Computed values

| formula | space group | functional | result |
|---|---|---|---|
| monoclinic Cu3 Si1 Sr3 | C2/m | r2SCAN | mean Bader charge (Sr) 1.25 e; mean Bader charge (Cu) -0.95 e; mean Bader charge (Si) -0.90 e |
| tetragonal Ag4 Cu1 F6 | P4/mnc | r2SCAN+U | mean Bader charge (Ag) 0.77 e; mean Bader charge (Cu) 1.37 e; mean Bader charge (F) -0.74 e |
| Na2NiVF7 | Imma | r2SCAN+U | mean Bader charge (Na) 0.92 e; mean Bader charge (Ni) 1.50 e; mean Bader charge (V) 2.13 e; mean Bader charge (F) -0.78 e |
| C16H6F4N4 | P21/c | r2SCAN+rVV10 | mean Bader charge (C) 0.28 e; mean Bader charge (H) 0.26 e; mean Bader charge (N) -0.84 e; mean Bader charge (F) -0.68 e |
| triclinic C20H44N4NiO4P2S4 | P-1 | r2SCAN+rVV10 | mean Bader charge (S) -0.59 e |
| monoclinic Cu1 Se4 Te1 | P2/c | r2SCAN+rVV10 | mean Bader charge (Cu) 0.44 e; mean Bader charge (Te) 0.52 e; mean Bader charge (Se) -0.24 e |
| monoclinic Sc4 Se8 Y3 | C2/m | r2SCAN | mean Bader charge (Y) 1.78 e; mean Bader charge (Sc) 1.64 e; mean Bader charge (Se) -1.49 e |
| Sc5Zr4 | I4/mmm | r2SCAN | mean Bader charge (Sc) 0.94 e; mean Bader charge (Zr) -1.18 e |